Computed values

Calculations on the chlorine-on-oxygen substitutional defect in InGaZnO4 (amorphous) (site-averaged value) with HISS (remark: a learned potential made the glass; not checked against measurements) yield a reaction energy of filling the O vacancy (negative if favourable) (from ½Cl2, charge 0 when empty and +1 when filled, Fermi level at the conduction band minimum) of -1.75 eV and a reaction energy of filling the O vacancy (negative if favourable) (from ½Cl2, charge +2 when empty and +1 when filled, Fermi level at the conduction band minimum) of -2.48 eV.

Calculations on Cl on O's site in amorphous In-Ga-Zn oxide (In:Ga:Zn = 2:1:1) (mean over sites) with DD-PBE0 (remark: a learned potential made the glass; not checked against measurements) yield a reaction energy of filling the O vacancy (negative if favourable) (from ½Cl2, charge 0 when empty and +1 when filled, Fermi level at the conduction band minimum) of -1.29 eV and a reaction energy of filling the O vacancy (negative if favourable) (from ½Cl2, charge +2 when empty and +1 when filled, Fermi level at the conduction band minimum) of -2.16 eV.

Calculations on Cl on O's site in amorphous In-Ga-Zn oxide (In:Ga:Zn = 2:1:2) (at an O site originally bonded to Ga at 1.94 Å, Zn at 1.98 Å, Zn at 1.99 Å, In at 2.22 Å) with HISS (remark: a learned potential made the glass; not checked against measurements; one site in one model) yield a reaction energy of filling the O vacancy (negative if favourable) (from ½Cl2, charge 0 when empty and +1 when filled, Fermi level at the conduction band minimum) of -2.28 eV and a reaction energy of filling the O vacancy (negative if favourable) (from ½Cl2, charge +2 when empty and +1 when filled, Fermi level at the conduction band minimum) of -3.00 eV.

With HSE06, we obtain for fluorine substituting for oxygen in amorphous indium gallium zinc oxide (In:Ga:Zn = 5:1:3) (site-averaged value) (remark: a learned potential made the glass; not checked against measurements; the sites that gave a value needn't be typical) a reaction energy of filling the O vacancy (negative if favourable) (from ½F2, charge 0 when empty and +1 when filled, Fermi level at the conduction band minimum) of -4.69 eV and a reaction energy of filling the O vacancy (negative if favourable) (from ½F2, charge +2 when empty and +1 when filled, Fermi level at the conduction band minimum) of -4.11 eV.

With r2SCAN, we obtain for O-site Cl in amorphous In-Ga mixed oxide ([In]:[Ga] = 1:2) (parent site O, CN = 3: Ga (1.82 Å), In (2.10 Å), In (2.21 Å)) (remark: a learned potential made the glass; not checked against measurements; one site in one model) a reaction energy of filling the O vacancy (negative if favourable) (from ½Cl2, charge 0 when empty and +1 when filled, Fermi level at the conduction band minimum) of -2.53 eV and a reaction energy of filling the O vacancy (negative if favourable) (from ½Cl2, charge +2 when empty and +1 when filled, Fermi level at the conduction band minimum) of -2.73 eV.

Calculations on O-site F in amorphous In-Zn mixed oxide ([In]:[Zn] = 1:3) (O site originally coordinated by three Zn (1.93, 1.96, 2.19 Å) and one In (2.17 Å)) with HSE06 (relaxed in HSE06) (remark: a learned potential made the glass; not checked against measurements; one site in one model) yield a reaction energy of filling the O vacancy (negative if favourable) (from ½F2, charge 0 when empty and +1 when filled, Fermi level at the conduction band minimum) of -4.96 eV and a reaction energy of filling the O vacancy (negative if favourable) (from ½F2, charge +2 when empty and +1 when filled, Fermi level at the conduction band minimum) of -4.28 eV.

With HSE06, we obtain for fluorine substituting for oxygen in amorphous indium gallium zinc oxide (In:Ga:Zn = 4:2:3) (at the oxygen site whose three bonds to indium measured 2.07, 2.10 and 2.17 Å before defect formation) (remark: a learned potential made the glass; not checked against measurements; one site in one model) a reaction energy of filling the O vacancy (negative if favourable) (from ½F2, charge 0 when empty and +1 when filled, Fermi level at the conduction band minimum) of -4.24 eV and a reaction energy of filling the O vacancy (negative if favourable) (from ½F2, charge +2 when empty and +1 when filled, Fermi level at the conduction band minimum) of -4.07 eV.

With HISS, we obtain for O-site F in amorphous In-Zn mixed oxide ([In]:[Zn] = 5:1) (parent site O, CN = 3: Zn (1.93 Å), In (2.10 Å), In (2.14 Å)) (remark: a learned potential made the glass; not checked against measurements; one site in one model) a reaction energy of filling the O vacancy (negative if favourable) (from ½F2, charge 0 when empty and +1 when filled, Fermi level at the conduction band minimum) of -5.51 eV and a reaction energy of filling the O vacancy (negative if favourable) (from ½F2, charge +2 when empty and +1 when filled, Fermi level at the conduction band minimum) of -4.62 eV.

Calculations on nitrogen substituting for oxygen in amorphous indium gallium zinc oxide (In:Ga:Zn = 3:1:1) (4-fold O site, pre-defect In–O distances 2.10/2.18/2.23/2.40 Å) with DD-PBE0 (remark: a learned potential made the glass; not checked against measurements, and a related check on crystals missed; one site in one model) yield a reaction energy of filling the O vacancy (negative if favourable) (from ½N2, charge 0 when empty and -1 when filled, Fermi level at the conduction band minimum) of -0.23 eV and a reaction energy of filling the O vacancy (negative if favourable) (from ½N2, charge +2 when empty and -1 when filled, Fermi level at the conduction band minimum) of -0.44 eV.

With HSE06, we obtain for O-site N in amorphous In-Ga mixed oxide ([In]:[Ga] = 1:5) (at the oxygen site bound to gallium at 1.87 and 1.89 Å and to indium at 2.13 Å before defect formation) (remark: a learned potential made the glass; not checked against measurements, and a related check on crystals missed; one site in one model) a reaction energy of filling the O vacancy (negative if favourable) (from ½N2, charge 0 when empty and -1 when filled, Fermi level at the conduction band minimum) of -0.77 eV.

Calculations on O-site Cl in amorphous Ga-Zn mixed oxide ([Ga]:[Zn] = 1:1) (at the oxygen site bound to gallium at 1.83 and 1.88 Å and to zinc at 1.99 Å before defect formation) with DD-PBE0 (remark: a learned potential made the glass; not checked against measurements; one site in one model; includes a lasting rearrangement of the glass) yield a reaction energy of filling the O vacancy (negative if favourable) (from ½Cl2, charge 0 when empty and +1 when filled, Fermi level at the conduction band minimum) of -1.15 eV and a reaction energy of filling the O vacancy (negative if favourable) (from ½Cl2, charge +2 when empty and +1 when filled, Fermi level at the conduction band minimum) of -3.54 eV.

With HISS, we obtain for F on O's site in amorphous In-Ga oxide (In:Ga = 1:1) (at an O site originally bonded to Ga at 1.82 Å, Ga at 2.01 Å, In at 2.16 Å, In at 2.20 Å) (remark: a learned potential made the glass; not checked against measurements; one site in one model) a reaction energy of filling the O vacancy (negative if favourable) (from ½F2, charge 0 when empty and +1 when filled, Fermi level at the conduction band minimum) of -4.31 eV and a reaction energy of filling the O vacancy (negative if favourable) (from ½F2, charge +2 when empty and +1 when filled, Fermi level at the conduction band minimum) of -4.37 eV.

With HSE06 (relaxed in HSE06), we obtain for O-site F in amorphous In-Zn mixed oxide ([In]:[Zn] = 2:1) (at an O site originally bonded to Zn at 1.87 Å, In at 2.04 Å, Zn at 2.05 Å) (remark: a learned potential made the glass; not checked against measurements; one site in one model) a reaction energy of filling the O vacancy (negative if favourable) (from ½F2, charge 0 when empty and +1 when filled, Fermi level at the conduction band minimum) of -4.02 eV and a reaction energy of filling the O vacancy (negative if favourable) (from ½F2, charge +2 when empty and +1 when filled, Fermi level at the conduction band minimum) of -4.92 eV.

Calculations on nitrogen substituting for oxygen in amorphous indium gallium zinc oxide (In:Ga:Zn = 1:2:1) (site-averaged value) with HSE06 (relaxed in HSE06) (remark: a learned potential made the glass; not checked against measurements, and a related check on crystals missed; the sites that gave a value needn't be typical) yield a reaction energy of filling the O vacancy (negative if favourable) (from ½N2, charge 0 when empty and -1 when filled, Fermi level at the conduction band minimum) of 0.08 eV and a reaction energy of filling the O vacancy (negative if favourable) (from ½N2, charge +2 when empty and -1 when filled, Fermi level at the conduction band minimum) of -0.33 eV.

With r2SCAN, we obtain for O-site F in amorphous In-Zn mixed oxide ([In]:[Zn] = 1:2) (at the oxygen site whose three bonds to zinc measured 1.86, 1.90 and 1.90 Å before defect formation) (remark: a learned potential made the glass; not checked against measurements; one site in one model) a reaction energy of filling the O vacancy (negative if favourable) (from ½F2, charge 0 when empty and +1 when filled, Fermi level at the conduction band minimum) of -4.53 eV and a reaction energy of filling the O vacancy (negative if favourable) (from ½F2, charge +2 when empty and +1 when filled, Fermi level at the conduction band minimum) of -4.53 eV.

Calculations on O-site N in amorphous In-Zn mixed oxide ([In]:[Zn] = 1:1) (at the oxygen site bound to zinc at 1.87 and 1.95 Å and to indium at 2.03 Å before defect formation) with DD-PBE0 (remark: a learned potential made the glass; not checked against measurements, and a related check on crystals missed; one site in one model) yield a reaction energy of filling the O vacancy (negative if favourable) (from ½N2, charge 0 when empty and -1 when filled, Fermi level at the conduction band minimum) of 1.33 eV and a reaction energy of filling the O vacancy (negative if favourable) (from ½N2, charge +2 when empty and -1 when filled, Fermi level at the conduction band minimum) of 0.55 eV.